Calculated properties

r2SCAN meta-GGA run on LaHSe in P63/mmc finished: ΔH_f = -1.76 eV per atom
r2SCAN meta-GGA run on Ca2Pd2Be in Immm finished: ΔH_f = -0.57 eV per atom
r2SCAN+rVV10 run on BaAuBr in P-3m1, #164 finished: ΔH_f = -1.53 eV per atom
r2SCAN meta-GGA run on Na2BaZn in P4mm, #99 finished: ΔH_f = -0.01 eV per atom
r2SCAN meta-GGA run on As4SeS4 in C2/c, #15 finished: ΔH_f = -0.13 eV per atom
r2SCAN meta-GGA run on BaGa2Se4 in Cccm finished: ΔH_f = -1.28 eV per atom
GGA-PBEsol run on Na3SbSeS3 in R3m, #160 finished: ΔH_f = -0.76 eV per atom
r2SCAN meta-GGA run on Nb2VN3 in P-62m finished: ΔH_f = -1.29 eV per atom
r2SCAN+rVV10 run on K2LiAlH3F3 in R3m, #160 finished: ΔH_f = -1.95 eV per atom
r2SCAN+rVV10 run on GaHf2AsTe2 in P-4m2, #115 finished: ΔH_f = -0.84 eV per atom
r2SCAN meta-GGA run on LuPtGe in Pnma finished: ΔH_f = -1.18 eV per atom
GGA-PBE run on CsAsI4 in Cmcm finished: ΔH_f = -0.65 eV per atom